DFT results

| Compound | System | Theory | Remark | Result |
|---|---|---|---|---|
| gas-phase DEA reaction SnClI2 + e⁻ → SnClI⁻ + I | - | r2SCAN-D4//ωB97X-D3(BJ) | not checked against measurements | thermochemical threshold E_th(0 K) -0.74 eV |
| interstitial H near the interface of HfO2/SiO2 on Si(110) | 0.1 Å into the amorphous SiO2 from interface 3, the second interface of SiO2 with HfO2, bonded to 1 O at charge +1, bonded to 2 Hf at charge -1 | HSE06 | one site in one model; shallow levels aren't counted | equilibrium charge state at E_F = E_VBM of Si 1 e; q(E_F = E_C), Si -1 e |
| aqueous-phase Si–Si bond scission in the Si(SiH3)F2-SiH3 cluster model of Si through acid hydrolysis by H3O⁺ | 3 additional explicit water molecules, 1 M etchant, direct pathway without adduct formation | DLPNO-CCSD(T)/CBS//B3LYP-D4 plus ωB97M-V/SMD solvation | this method missed its lab check; probably too high, as the hydronium must stay beside the bond | Gibbs energy change ΔG for forming the prereaction complex from the separated reactants at 25 °C 40.5 kJ mol⁻¹; Gibbs energy of the transition state relative to the separated reactants (Si-O forms, Si-Si breaks and H transfer, 25 °C) 165.4 kJ/mol; relative Gibbs energy of the post-reaction complex (25 °C, separated reactants as zero) -69.3 kJ mol⁻¹ |
| gas-phase reaction Hf(CH3O)3Cp + Si(OH)2(OSiH3)2 → Hf(OSi(OH)(OSiH3)2)(CH3O)3 + CpH | second reactant: a molecular model of a geminal silanol; surface modeled: silica | ωB97M-V//ωB97X-D3(BJ) | - | Eckart tunneling coefficient of the highest-lying transition state at 100 °C 2.7; Eckart tunneling coefficient of the highest-lying transition state at 200 °C 1.9; Eckart tunneling coefficient of the highest-lying transition state at 300 °C 1.5; Eckart tunneling coefficient of the highest-lying transition state at 400 °C 1.4 |
| a-In–Ga–Zn–O with cation ratio In:Ga:Zn = 1:2:1 | O atom (neighbours Ga at 1.85 Å (which has 4 O), Ga at 1.85 Å (4 O), Ga at 2.04 Å (6 O); 2.68 Å from the defect) at an O vacancy (charge +2; the missing O was bonded to 2 In and 1 Ga; nearest metals In at 2.4 Å, Ga at 2.6 Å, Ga at 2.8 Å, In at 3.0 Å and Ga at 3.2 Å) | LAK on r2SCAN geometries | such values missed their lab check; a learned potential made the glass | nuclear quadrupole coupling constant C_Q of ¹⁷O 4.75 MHz; η_Q 0.80 |
| aluminum (111) surface, bare before adsorption, with 10.9 × 10¹⁴ I atoms/cm² adsorbed | removal of one surface atom as AlI2(g), surface area of 0.83 nm² per cell | RPBE//r2SCAN+rVV10 | not checked against measurements; a rebuilt layer, which a real surface needn't reach; an upper bound | minimum removal energy over the sites sampled, any ligands coming from the surface 0.94 eV |
| zinc-blende SiGe | vacant Si site next to a B substitutional on Si, an ordered alloy, charge 0, spin 1/2, about Cs symmetry, nucleus: Si with 4 Ge at 2.39 to 2.44 Å, 5.91 Å from the atom with the most spin, mean of 2 alike | HSE06 | the isotropic part lacks core polarization | smallest-magnitude principal value of the ²⁹Si hyperfine tensor -11.6 MHz; median-magnitude eigenvalue of A(²⁹Si) -12.1 MHz; silicon-29 hyperfine interaction along the principal axis of strongest coupling -24.6 MHz |
| gaseous MoCl(NCMe)2⁻ | triplet, rearranged, anion of: bis(acetonitrile)chloromolybdenum | ωB97X-D3(BJ) | - | Hirshfeld partial charge on molybdenum 0.48 e; Hirshfeld partial charge on chlorine -0.48 e; Hirshfeld atomic spin population of molybdenum 2.12; Hirshfeld atomic spin population of chlorine 0.05 |
| gas-phase dissociation InMe(NMe2)2 → In(NMe2)2 + CH3 | - | B2GP-PLYP-D3(BJ)//ωB97X-D3(BJ) | not checked against measurements | dissociation energy at 0 K 2.59 eV |
| SiBr2I2 adsorbed on Si-terminated HfSi(210) (axes b < c < a) | - | r2SCAN+rVV10//rev-vdW-DF2 | the same calculation in rev-vdW-DF2 missed its lab check on binding energies; an adsorbate has partly split; some starts fell apart, so it may be short-lived | ΔG_ads (harmonic approximation, 200 °C, 10 Pa) -1.73 eV; ΔG_ads (harmonic approximation, 300 °C, 10 Pa) -1.47 eV; ΔG_ads (harmonic approximation, 400 °C, 10 Pa) -1.22 eV |
| the reaction CH2CO* → CH2* + CO* on Mo(321) | - | rev-vdW-DF2 | this method missed its lab check | E_TS − E_IS, with the adsorbed reactant as initial state 0.81 eV; saddle-point energy with respect to the gaseous reactant -2.19 eV |
| wurtzite AlN(0001) film sandwiched between Si-terminated CoSi2(111) electrodes under short-circuit conditions | film thickness 8 cation planes, fluorite CoSi2 electrodes strained to the film, sharp interfaces, single domain | r2SCAN+rVV10 | not checked against measurements; an electrode reconstructed | out-of-plane polarization ratio P_mid-film/P_bulk 101 % |